Computed values

Formula	Theory	Remark	Optical constant n at 1550 nm
amorphous Si26Ge25Te25Se24	r²SCAN with HSE06's shift	a learned potential made the glass	3.275
amorphous As27Sb23Se50	r²SCAN with HSE06's shift	a learned potential made the glass	3.314
non-crystalline Sb₂₈Te₄₁S₃₁	r²SCAN with HSE06's shift	a learned potential made the glass	3.957
amorphous Ge29As16S55	r²SCAN with HSE06's shift	a learned potential made the glass	2.471
non-crystalline In₁₁Te₃₉Se₅₀	r²SCAN with HSE06's shift	a learned potential made the glass	3.937
non-crystalline Ge₂₇Te₃₆Se₂₇S₁₀	r²SCAN with HSE06's shift	a learned potential made the glass	3.345
non-crystalline As₁₀Se₆₀S₃₀ (at.%)	r²SCAN with HSE06's shift	a learned potential made the glass	2.501
non-crystalline Sb₅₇Se₄₃	r²SCAN with HSE06's shift	a learned potential made the glass	4.447